compound	space group	theory	result
C10H10Br4MnN2	C2/c	HSE06 hybrid DFT	computed band-gap energy 1.83 eV
tetragonal Ba-Sc-Pt-Sn compound Ba$_{2}$ScPt$_{4}$Sn$_{3}$	#115	r2SCAN meta-GGA	wavelength of the dip in reflectivity 560 nm; reflectivity at the dip 42 %
triclinic C$_{15}$H$_{17}$FeI$_{2}$N$_{2}$O$_{3}$	#2	r2SCAN+rVV10	formation energy -0.17 eV per atom
orthorhombic Li$_{5}$BSe$_{4}$	#59	r2SCAN+SOC	VB spin splitting 0.00 meV; k-linear spin-splitting coefficient of the valence band 0.00 eV Å; conduction-electron spin splitting 0.00 meV; spin-splitting strength α in the conduction band 0.00 eV Å